Computed values

| crystal | symmetry | method | result |
|---|---|---|---|
| triclinic C10H12Nd2O14 | No. 2 | r2SCAN+rVV10 | C24 5.5 GPa; C25 1.5 GPa; C26 7.5 GPa; C34 -11.5 GPa; C35 5.9 GPa; C36 3.7 GPa |
| Nb8Pd | Fmmm | r2SCAN meta-GGA | C11 244 GPa; C12 131 GPa; C13 168 GPa; C22 263 GPa; C23 148 GPa; C33 248 GPa |
| triclinic calcium iron aluminum oxide Ca8Fe5Al3O20 | No. 1 | r2SCAN+U | C24 -6.9 GPa; C25 -0.2 GPa; C26 0.7 GPa; C34 4.7 GPa; C35 0.6 GPa; C36 0.6 GPa |
| monoclinic MgAl2Te2Se2 | No. 5 | r2SCAN+rVV10 | C44 29.5 GPa; C55 14.8 GPa; C66 27.9 GPa; C15 -2.4 GPa; C25 -0.6 GPa; C35 1.3 GPa |